Simulation summary

With HSE06, we obtain for the N_P–Si_Ga complex in GaP (most stable geometry for each charge state) (remark: a charge isn't stable at this strain; not checked against measurements) a (0/-1) charge transition level above the VBM at +1% strain under uniaxial stress along [110], most favorable defect orientation of 1.683 eV.